{"formula": "Mo4CuGa", "sg": "I422", "xc": "PET-OMat-S (machine-learned potential)", "compression modulus [GPa]": 183}
{"formula": "aluminum niobate", "sg": "Pnc2, orthorhombic", "xc": "SevenNet-0 (machine-learned potential)", "compression modulus [GPa]": 195}
{"formula": "MoS3SeTi", "sg": "P3m1, trigonal", "case": "+2.25% uniaxial deformation along [11-20], cell otherwise fixed", "xc": "rVV10", "average DOS within approximately ±0.2 eV of the Fermi level [states/eV per atom]": 0.452, "E_strained − E_unstrained [meV per atom]": 4.856, "uniaxial stress (+ tensile, − compressive) [GPa]": 3.389}
{"formula": "Y6InGa2P3", "sg": "C2/m", "xc": "DFT-PBEsol", "density ρ [g cm⁻³]": 5.077, "mean nearest-neighbour distance [Å]": 2.807, "length of lattice vector a [Å]": 6.700, "lattice constant b [Å]": 11.58, "cell length c [Å]": 7.750, "conventional-cell β [deg]": 106.7}